Computed values

We ran PET-MAD-S 1.6+D3(BJ) (machine-learned potential) on Ta4Mg2Se3S5 (Pm) and found that its S-wave velocity of the polycrystalline material is 2.716 km s⁻¹ and its Debye temperature ΘD from the average sound velocity is 336.9 K.